Simulation summary

cleavage of the Si–N bond in the silicon nitride model cluster Si(NHSiH3)(NH2)2-NH2 by aqueous OH⁻ in the presence of N(CH3)4⁺, 3 further explicit waters, etchant at 1 mol/L, its parts already together, associative path | ωB97M-V/SMD//B3LYP-D4 (remark: this method missed its lab check) | Gibbs energy of the reactant complex relative to the separated reactants (25 °C) 19.6 kJ/mol | Gibbs energy of the first transition state relative to the separated reactants (Si-O forms, 25 °C) 67.8 kJ/mol | Gibbs energy of the first intermediate relative to the separated reactants (adduct, 25 °C) 33.9 kJ/mol | Gibbs energy of the second intermediate relative to the separated reactants (adduct, 25 °C) 11.3 kJ/mol | Gibbs energy of the third intermediate relative to the separated reactants (adduct, 25 °C) 16.6 kJ/mol | Gibbs energy of the product complex relative to the separated reactants (25 °C) -44.2 kJ/mol
amorphous In-Zn oxide (In:Zn = 1:2), Zn atom (bonded to 4 O; 3.46 Å from the defect) at interstitial H (charge +1; as a hydroxyl; nearest metals Zn at 2.5 Å, In at 2.6 Å, Zn at 2.6 Å, Zn at 2.6 Å and In at 3.0 Å) | LAK on r2SCAN geometries (remark: such values missed their lab check; a learned potential made the glass; includes a lasting rearrangement of the glass) | quadrupole coupling C_Q of ⁶⁷Zn -21.1 MHz
N at the Σ27 (115)[1-10] symmetric tilt grain boundary of fcc Cu, interstitial, 1.0 solute atoms per nm² | LAK + Landauer transport (remark: the same calculation in r2SCAN missed its lab check on pure metals' clean boundaries; may depend on the cell's size; may not be converged; the boundary changed form in its last relaxation) | specific resistance added to the clean boundary's 0.162 fΩ m² | specific resistance 0.287 fΩ m² | mean electron reflection probability 24.4 % | Landauer conductance per area 0.8513 ×10¹⁵ S/m²
4H-carborundum [P6_3mc, hexagonal], C–S defect pair (C_i–S_C), 4H polytype, charge +1, C1 symmetry, local vibrational mode: the 2nd highest of 2 found about its light atoms, mainly a stretch of Si-C | DFT (r2SCAN) (remark: may lie within the host's longitudinal optical band) | share of the mode's kinetic energy (on the defect's C) 0.29 | share of the mode's kinetic energy (on a C 1.42 Å from the defect's C) 0.23 | share of the mode's kinetic energy (on a nearby C) 0.12 | share of the mode's kinetic energy (on a Si 1.72 Å from the defect's C) 0.12 | angle of the motion from the c axis (for the defect's C) 56 degrees
an O vacancy near the interface of GeO2 on Ge(001), 4.8 Å into the amorphous GeO2 from interface 1, at a site bonded to 2 Ge | TASK (remark: one site in one model; shallow levels aren't counted) | stable charge across the gap of Ge 0.00 e
InGaZnO4 (amorphous), In atom (neighbours O at 2.10, 2.11, 2.14, 2.19, 2.24 and 2.34 Å; nearest metal Ga at 2.94 Å; 8.13 Å from the defect) at an O vacancy holding one H (charge 0; as H on metal; the missing O was bonded to 2 Ga and 2 Zn; nearest metals Zn at 1.7 Å, Zn at 2.0 Å, Ga at 2.2 Å, Ga at 2.4 Å and Zn at 3.4 Å) | DFT (r2SCAN) (remark: a learned potential made the glass; this form is never the stable one in HSE06) | net s spin on the atom (in its PAW sphere) 0.002 electrons | net p spin on the atom (in its PAW sphere) 0.001 electrons | net d spin on the atom (in its PAW sphere) 0.001 electrons
rutile GeO2 [P42/mnm], W migration by the interstitial mechanism, path: the lowest for long-range travel along one line, charge +3 | DFT (PBEsol) (remark: not checked against measurements) | migration barrier 2.41 eV
monoclinic hafnium dioxide, vanadium substituting for Hf, charge -1, spin 1, about C1 symmetry, nucleus: O with 2 Hf at 2.02 to 2.08 Å and 1 V at 2.05 Å, 2.05 Å from the atom with the most spin | hybrid DFT (HSE06) | principal ¹⁷O hyperfine value (smallest in size) 0.78 MHz | principal ¹⁷O hyperfine value (middle in size) 3.74 MHz | principal ¹⁷O hyperfine value (largest in size) 6.35 MHz | core-polarization part of the isotropic ¹⁷O hyperfine coupling 0.54 MHz
gas-phase PH3 activation by RhH(CO)3 through oxidative addition to yield RhH2(PH2)(CO)3 | ωB97M-V//ωB97X-D3(BJ) | Eckart tunneling factor at the highest transition state (100 °C) 1.1 | Eckart tunneling factor at the highest transition state (200 °C) 1 | Eckart tunneling factor at the highest transition state (300 °C) 1 | Eckart tunneling factor at the highest transition state (400 °C) 1
aluminium nitride, Fe in an interstitial position (Fe_i), charge +3, 1 unpaired electron, no free-carrier scattering, 1e20 defects/cm³ | HSE06 (partly with r2SCAN force constants) + T-matrix and Boltzmann transport (remark: the same calculation in r2SCAN missed its lab check on dopants that give free carriers; the defect's scattering is probably a little low; leaves out scattering by the defect's spin or reorientation) | mean phonon-defect scattering rate (2 THz) 0.82 ns⁻¹ | mean phonon-defect scattering rate (3 THz) 4.8 ns⁻¹ | mean phonon-defect scattering rate (4 THz) 17 ns⁻¹ | mean phonon-defect scattering rate (6 THz) 170 ns⁻¹ | mean phonon-defect scattering rate (8 THz) 140 ns⁻¹ | mean phonon-defect scattering rate (12 THz) 220 ns⁻¹
Cl/θ-CuAl2(101) (Al/Cu-terminated), atomic adlayer, 1.41 nm² cell | optB88-vdW//rev-vdW-DF2 (remark: not checked against measurements; the surface itself rearranges; at best metastable in rev-vdW-DF2; may be far too high, as forms that rebuild the surface were set aside) | mean formation energy per adsorbate (11.4 per nm², against Cl2(g)) -1.97 eV
a-In-Ga-O (cation ratio In:Ga = 1:5), O atom (neighbours Ga at 1.78 Å (which has 4 O), Ga at 1.98 Å (5 O), In at 2.11 Å (6 O)), defect-free, quenched sample 3, 1 eV broadening, energy scale calibrated to ZnO's measured peak | LAK with a full core hole on r2SCAN geometries (remark: such values missed their lab check; a learned potential made the glass) | onset of the O K-edge absorption (where the cross-section reaches 0.25 Mb) 532.24 eV | centroid of the O K-edge absorption (over 528 to 548 eV) 538.79 eV | peak energy of the O K-edge absorption (1st of 4 peaks) 534.1 eV | peak energy of the O K-edge absorption (2nd of 4 peaks) 537.3 eV | peak energy of the O K-edge absorption (3rd of 4 peaks) 540.9 eV | peak energy of the O K-edge absorption (4th of 4 peaks) 544.5 eV
amorphous In-Ga-Zn oxide (In:Ga:Zn = 1:3:2), O atom (bonded to 2 Ga and 1 Zn; 3.21 Å from the defect) at an O vacancy holding one H (charge -1; as H on metal; the missing O was bonded to 2 Ga and 1 Zn; nearest metals Ga at 1.5 Å, Ga at 1.7 Å, Zn at 2.3 Å, Ga at 3.2 Å and Ga at 3.3 Å) | DFT (r2SCAN) (remark: such values missed their lab check; a learned potential made the glass; metals trap two of the electrons, and in HSE06 such forms are almost never as stable as charge +1) | quadrupole coupling C_Q of ¹⁷O 4.55 MHz | field-gradient asymmetry η 0.43
amorphous In-Ga-Zn oxide (In:Ga:Zn = 2:1:1), O atom (bonded to 2 In and 1 Ga; to 3 In and 1 Ga without the defect; 3.45 Å from the defect) at an O vacancy with one H 2.3 Å away (charge -1; as H on metal; the missing O was bonded to 1 In and 2 Ga; the metals nearest to the vacant site are Ga at 1.7 Å, In at 1.7 Å, Ga at 2.2 Å, Zn at 3.2 Å and In at 3.2 Å) | HSE06 on r2SCAN geometries (remark: such values missed their lab check; a learned potential made the glass; it may ionize in a larger cell; metals trap two of the electrons, and in HSE06 such forms are almost never as stable as charge +1; the sign means little, as η is near 1) | quadrupole coupling C_Q of ¹⁷O 4.45 MHz
hydrogen interstitial defect in a-In-Ti-O, In/Ti = 5/1, 155-atom sample no. 2 | HSE06 + transition-state theory with r2SCAN prefactors (remark: a learned potential made the glass; the activation energy is too high, to judge by measurements on In-Ga-Zn oxides) | log10 of the defect's diffusivity in cm²/s (charge +1, at 100 °C) -20.6 | log10 of the defect's diffusivity in cm²/s (charge +1, at 200 °C) -16.4 | log10 of the defect's diffusivity in cm²/s (charge +1, at 300 °C) -13.5 | log10 of the defect's diffusivity in cm²/s (charge +1, at 400 °C) -11.5
the reaction SiBrN(CH3)2* → SiN(CH3)2* + Br* on Si/Ti-terminated C54-TiSi2(131) (axes a < b < c) | RPBE//rev-vdW-DF2 (remark: not checked against measurements; a pose with a barely broken bond is lower) | reaction energy (each species adsorbed separately) -1.34 eV
bilayer of WSiGeN4 (N-Ge-N-W-N-Si-N from the bottom) on WSiGeN4 (N-Si-N-W-N-Ge-N from the bottom) in AbBcBbA AbBcBbA stacking, sites lettered from the bottom, anions in capitals | optB86b-vdW (remark: not checked against measurements) | energy relative to AbBcBbA BcCaCcB stacking 62.19 meV per unit cell | interlayer spacing between the facing atomic planes 3.387 Å
bare Co(0001), C atom (bonded to 3 H and C; one of 3 alike) of intact adsorbed NEt3, coverage 1.19 per nm² | RPBE ΔSCF on r2SCAN+rVV10 geometries (remark: not checked against measurements; the hole is probably overscreened in this small cell) | core-level C 1s binding-energy shift (relative to C bonded to 3 H and C in gaseous NEt3, after adding the adsorbate-free surface's work function) -0.80 eV
SiO2(101) (α-cristobalite, single SiOH: 4.9 nm⁻²), O atom (in GeH3O3; bonded to 2 O) of the adsorbed product of the step O-GeH3* + O3 → O-GeH2(OOOH)* (earlier: Ge2H6 binds at O-H and loses GeH3 as GeH4; GeH3 = germyl), coverage 0.61 per nm² | r2SCAN ΔSCF on r2SCAN+rVV10 geometries (remark: not checked against measurements; the product may have lower forms; less sure, as electrons probably drifted into a level that the hole pulls down) | core-level O 1s binding-energy shift (relative to O bonded to 2 O in gaseous O3) -6.30 eV | final-state (screening) part of the O 1s shift (relative to O bonded to 2 O in gaseous O3) -1.79 eV
SiO2/Si(110), Si atom (bonded to 1 F at 1.60 Å and 3 Si at 2.34 to 2.36 Å; bonded to the added F; 0.8 Å into the Si from the interface) at a Si dangling bond (backed by three Si, a centre of the Pb family) with added F (charge 0; 0.1 Å into the Si from the interface) in a stack | HSE06 ΔSCF (remark: atoms' shifts narrowly missed their lab check; one small model of the interface; the frozen core made Si's shifts 12% too large in test molecules) | core-level Si 2p binding-energy shift (relative to the same atom without the defect) 1.04 eV
the aqueous cleavage of the Hf-O bond of Hf(OH)3-OHf(OH)3 (a cluster model of HfO2) by water, no further explicit waters, etchant at 1 mol/L, hydrolysis | ωB97M-V/SMD//B3LYP-D4 (remark: this method missed its lab check; the metal has fewer neighbors than in many solids, so may react far more easily than its film; the metal may hold too few waters; ωB97M-V's barriers on metals are below measured ones; forms with a further bridge, which can be much lower, were left out) | gas-phase electronic part of the Gibbs energy barrier at 25 °C 88.0 kJ/mol | continuum solvation part of the Gibbs energy barrier at 25 °C -29.7 kJ/mol | zero-point part of the Gibbs energy barrier at 25 °C -5.1 kJ/mol | thermal enthalpy part of the Gibbs energy barrier at 25 °C -1.4 kJ/mol | entropic (-TΔS) part of the Gibbs energy barrier at 25 °C 0.8 kJ/mol
Ru(acac) adsorbed on Al/Ru-terminated RuAl(110), acac: acetylacetonate | RPBE//rev-vdW-DF2 (remark: the same calculation in rev-vdW-DF2 missed its lab check) | formation energy (against Ru(s), CH4(g), H2O(g) and H2(g)) 7.25 eV
amorphous InGaZnO_x (In/Ga/Zn molar ratio 5/1/3), O atom (bonded to 2 In and 2 Zn; 3.07 Å from the defect) at an O vacancy holding one H (charge +1; as H on metal; the missing O was bonded to 3 In and 1 Zn; nearest metals Zn at 1.9 Å, In at 2.1 Å, In at 2.2 Å, In at 2.8 Å and Zn at 3.0 Å) | HSE06 on r2SCAN geometries (remark: such values missed their lab check; a learned potential made the glass) | quadrupole coupling C_Q of ¹⁷O 2.17 MHz
cubic BN (F-43m) with O on 1.56% of the N sites (1.3×10²¹ cm⁻³), periodic array of neutral dopants, at the undoped r2SCAN lattice, no spin-orbit coupling | HSE06 on r2SCAN geometries (remark: not checked against measurements) | shift of the valence band edge on doping (aligned at the host's cores) -0.053 eV | spectral weight kept by the valence band edge 98 % | share of the valence band edge on O 0.6 % | shift of the conduction band edge on doping (aligned at the host's cores) -0.153 eV | spectral weight kept by the conduction band edge 97 % | share of the conduction band edge on O 2.0 %
H-covered diamond(110), neutral S atom on C's site, 1.07 nm² cell | r2SCAN+rVV10 (remark: a carrier lies partly on the slab's underside; its electronic state is in doubt; the reference's carrier lies at the surface, so it depends on that one's depth) | mean length of the S atom's bonds to the host (in the third atomic layer) 1.74 Å | mean length of the S atom's bonds to the host (in the fourth atomic layer) 1.71 Å | mean length of the S atom's bonds to the host (in the fifth atomic layer) 1.71 Å
hexagonal gallium(III) nitride [P6_3mc, hexagonal], interstitial Be atom at an edge-type threading dislocation (a-type), Burgers vector 1/3⟨11-20⟩, line along [0001], glide plane (1-100), core structure: 8 ring, one defect per 10.4 Å of line | DFT (r2SCAN) (remark: not checked against measurements) | transition level above the bulk valence band (+2/+1, at the core) 0.62 eV | transition level above the bulk valence band (+1/0, at the core) 0.62 eV | transition level above the bulk valence band (0/-1, at the core) 1.53 eV | transition level above the bulk valence band (-1/-2, at the core) 1.77 eV
Pt(MeCp)Me3 adsorbed on hydroxylated wurtzite ZnO(0001), with 5.6 bridging OH per nm², coverage 0.92 per nm², intact | RPBE-D3//r2SCAN+rVV10 (remark: not checked against measurements; partly dissociated, with a bond stretched by over 18%; the slab has an unscreened polarization field; a bond of the surface opens) | adsorption energy (negative if bound) -1.81 eV
oxygen vacancy near the a-HfO2/a-SiO2 interface, 0.8 Å into the amorphous SiO2 from interface 1 | TASK (remark: one site in one model; shallow levels aren't counted; a nearby site is lower; a lower state of another sort isn't counted; includes a wider rearrangement of the stack) | stable charge with the Fermi level at the VBM of amorphous HfO2 2 e | stable charge with the Fermi level at the CBM of amorphous HfO2 -2 e
(CH3)3CNH2(ads) → CH3C(CH2)(CH3)NH2(ads) + H(ads) on Mo(110) at a C6H6 precoverage of 1.7 nm⁻², 1.75 nm² cell | optB88-vdW//rev-vdW-DF2 (remark: the same calculation in rev-vdW-DF2 missed its lab check on clean surfaces' barriers; the clean surface's cell may differ in width) | energy of the transition state less that on the clean surface, both relative to the gas 0.12 eV
gas-phase ligand-exchange reaction ScH2Br + BH3 → ScH3 + BH2Br | collision-limit rate theory on ωB97M-V//ωB97X-D3(BJ) (remark: not checked against measurements; no saddle was found, and the real rate may be far lower; the pair may be trapped as a complex) | log10 of an upper bound on the rate constant in cm³ molecule⁻¹ s⁻¹ (100 °C, high-pressure limit) -29.0 | log10 of an upper bound on the rate constant in cm³ molecule⁻¹ s⁻¹ (200 °C, high-pressure limit) -24.8 | log10 of an upper bound on the rate constant in cm³ molecule⁻¹ s⁻¹ (300 °C, high-pressure limit) -22.1 | log10 of an upper bound on the rate constant in cm³ molecule⁻¹ s⁻¹ (400 °C, high-pressure limit) -20.2
Mg at an Pd site in a-Pd80Si20, mean over sites | RPBE on r2SCAN geometries (remark: the same calculation in r2SCAN missed its lab check; a learned potential made the glass; some hops differ from the host atom's; only 1 site gave a value; sites were chosen for an easy hop of the host's atom) | activation energy of the vacancy hop relative to Pd's own (barrier difference less binding) -0.16 eV
indium(III) phosphide, S–C defect pair (S_P–C_P), charge 0 | DFT (r2SCAN) | Bader charge of In (one atom 1.4 Å from the defect's centre) 0.94 e | Bader charge of In (mean over 2 atoms 3.0 Å from the defect's centre) 0.90 e | Bader charge of In (mean over 2 atoms 3.4 Å from the defect's centre) 0.88 e | Bader charge of P (mean over 4 atoms 3.5 Å from the defect's centre) -0.83 e | Bader charge of In (one atom 4.1 Å from the defect's centre) 0.89 e | Bader charge of In (one atom 4.5 Å from the defect's centre) 0.89 e